gas-phase dissociative electron attachment e⁻ + Nb(NMe2)3 → Nb(NMe2)2 + NMe2⁻ | B2GP-PLYP-D3(BJ)//ωB97X-D3(BJ) (remark: not checked against measurements) | thermochemical threshold at 0 K: 3.02 eV
hexagonal 4H-RbTaO3, stress-free C2221 structure | r²SCAN+rVV10 (remark: not checked against measurements; the 4H hexagonal cell's phonons weren't tested) | mean distance between rubidium and its coordinating neighbours: 3.000 Å | effective CN of Rb atoms: 11.8 | mean distance between tantalum and its coordinating neighbours: 1.986 Å | effective CN of Ta atoms: 5.6
bare AlN(10-10), N atom (bonded to 3 H, and to Al of the surface; donating an H bond to N) of intact adsorbed NH3, coverage 1.08 per nm² | PBEsol ΔSCF on r²SCAN+rVV10 geometries (remark: not checked against measurements) | XPS chemical shift of N 1s vs. N bonded to 3 H in NH3(g): 0.14 eV
α-cristobalite SiO2(101) terminated by 4.9 non-geminal single silanol groups per nm², reaction O-H* + SiH2(NHtBu)2 → O-SiH2(NHtBu)* + tBuNH2 (first ligand exchange), slab model with a 1.63 nm² lateral cell | r²SCAN+rVV10 (remark: not checked against measurements) | adsorption energy prior to reaction, negative for binding: -1.15 eV | ΔE_rxn from the separated reactants to the separated products: -1.21 eV | reaction energy excluding product desorption (separated reactants to adsorbed products): -1.70 eV | energy required to desorb the gaseous product: 0.49 eV
gas-phase ion-pair formation e⁻ + Al(tBu) → Al⁺ + tBu⁻ + e⁻ | PBE0-D3(BJ)//ωB97X-D3(BJ) (remark: not checked against measurements) | thermochemical threshold at 0 K: 8.62 eV
MgO [Fm-3m], interstitial H next to interstitial H, charge -1, spin 1/2, about D2h symmetry, nucleus: H with 1 H at 1.21 Å and 4 Mg at 1.76 to 2.04 Å, part of the defect and with the most spin, mean of 2 alike | DD-PBE0 on HSE06 geometries (remark: this charge is never the stable one) | isotropic component of the ¹H hyperfine tensor: 622 MHz | electron–nuclear dipolar coupling A_dip of ¹H (A∥ = A_iso + 2A_dip): 3.03 MHz | Voronoi spin population of the atom: 0.337 electrons
electron-impact fragmentation of CClI2 gas into the cation CClI⁺ and the atomic anion I⁻ | CCSD(T)//ωB97X-D3(BJ) (remark: not checked against measurements) | thermochemical threshold at 0 K: 7.36 eV
Ag-Au-Zn compound AgAuZn2 [Fm-3m, cubic], cell and coordinates from the r²SCAN meta-GGA | HSE06 | Sharvin conductance per unit area through the (001) plane: 0.886 ×10¹⁵ S/m² | Sharvin conductance per unit area through the (110) plane: 0.866 ×10¹⁵ S/m² | Sharvin conductance per unit area through the (111) plane: 0.899 ×10¹⁵ S/m²
transition state for the gas-phase ligand-exchange reaction Ga(CH3)3 + TiCl4 → Ga(CH3)2Cl + Ti(CH3)Cl3, singlet pathway, elementary step 2 of 2 | ωB97X-D3(BJ) | imaginary frequency magnitude: 26 cm⁻¹ | Hirshfeld fragment charge (first reactant): 0.21 e
clean (100) surface of TiN, Si2Cl6 adsorbed, 1.16 nm² of surface per supercell | RPBE//r²SCAN+rVV10 (remark: not checked against measurements; the adsorbed molecule has a nearly broken bond) | adsorption energy for molecular (undissociated) adsorption, negative if favorable: -0.46 eV
reaction Mo(PhEt)2* + O* → Mo(PhEt)* + cyclo[C(CH2CH3)CHCH(O)CHCHCH]* on Mo(111), PhEt: ethylbenzene | harmonic transition-state theory on RPBE//rev-vdW-DF2 (remark: only an estimate, as no saddle converged) | log10 k_fwd (s⁻¹ per site, unit coverages) at 200 °C: 7.4 | log10 k_fwd (s⁻¹ per site, unit coverages) at 300 °C: 8.2 | log10 k_fwd (s⁻¹ per site, unit coverages) at 400 °C: 8.8 | log10 kb (s⁻¹ per site, unit coverages) at 300 °C: -10.8
the aqueous reaction CH3C(O)OOH + Si(OH)(GeH3)2(SiH3) → CH3COOH + Si(OH)(GeH3)2(OSiH3), undissociated molecules at 1 mol/L in pure water, no explicit solvent | r²SCAN-D4/SMD//B3LYP-D4 (remark: checked against only a few measurements) | reaction Gibbs energy ΔrG at 25 °C: -499.3 kJ/mol